First-principles data

formula & space group & functional & result \\
\hline
triclinic CsSbTl & #2 & r2SCAN+rVV10 & average Bader volume per Cs atom 40.5 Å³; average Bader volume per Tl atom 37.3 Å³; average Bader volume per Sb atom 45.5 Å³ \\
monoclinic HfMo2O8 & #15 & r²SCAN & average Bader volume per Hf atom 9.5 Å³; average Bader volume per Mo atom 9.6 Å³; average Bader volume per O atom 14.1 Å³ \\
cubic Cs2F6TlYb & #225 & r²SCAN & average Bader volume per Cs atom 37.8 Å³; average Bader volume per Tl atom 27.4 Å³; average Bader volume per Yb atom 11.9 Å³; average Bader volume per F atom 17.5 Å³ \\
tetragonal CoKO2 & #129 & r2SCAN+U & average Bader volume per K atom 18.6 Å³; average Bader volume per Co atom 9.0 Å³; average Bader volume per O atom 14.8 Å³ \\